Computed values

At the PBEsol ΔSCF on r2SCAN geometries level, Ca on Al's site next to a vacancy of N in wurtzite AlN (P63mc) (charge +2, atom: N with 3 Al at 1.83 to 1.84 Å and 1 Ca at 2.21 Å, 2.2 Å from the defect) (remark: such values missed their lab check) shows a N 1s BE shift vs. pristine crystal of -0.15 eV.
According to HSE06 ΔSCF on r2SCAN+rVV10 geometries, an N atom (in C4H12NSi; bonded to 2 C and Si, and to Al of the surface) of the adsorbed product of the step O-H* + SiH2(NEt2)2 → O-SiH2(NEt2)* + HNEt2 on chlorine-passivated α-Al2O3(0001), 5.1 terminal Cl + 5.1 bridging OH per nm² (areal coverage of 0.73 per square nanometer) (remark: not checked against measurements; the product may have lower forms) has a ΔEB(N 1s) vs. N bonded to 2 C and Si in gas-phase SiH2(NEt2)2 of 1.84 eV.
At the PBEsol ΔSCF on r2SCAN+rVV10 geometries level, an N atom (in C9H24N3O3Zr; bonded to 2 C and Zr; one of 3 alike) of the adsorbed product of the step O-Zr(NEtMe)3* + O3 → O-Zr(NEtMe)2(NMeCHMe-OOOH)* (earlier: Zr(NEtMe)4 binds at O-H and loses NEtMe as HNEtMe) on α-cristobalite SiO2(101) with 4.9 single silanols per nm² (coverage 0.61 per nm²) (remark: not checked against measurements; the product may have lower forms) shows a N 1s core-level shift (CLS) referenced to N bonded to 2 C and Zr in a free Zr(NMeEt)4 molecule of 0.16 eV.
According to PBEsol ΔSCF on r2SCAN+rVV10 geometries, an N atom (in C8H24N4Ta; bonded to 2 C and Ta, and to Ir of the surface; one of 2 alike) of the adsorbed product of the step Ta(NMe2)5 → Ta(NMe2)4* + NMe2* on clean Ir(111) surface (areal coverage of 0.98 per square nanometer) (remark: not checked against measurements; the product may have lower forms) has a core-level N 1s binding-energy shift (relative to N bonded to 2 C and Ta in gaseous Ta(NMe2)5, a mean over 5 such atoms, after adding the adsorbate-free surface's work function) of 1.04 eV.